Computed values

When the (001) surface of Zr5Ir3Au7 (Cm) is calculated with RPBE, the adsorption energy of whole CO in RPBE is -1.67 eV.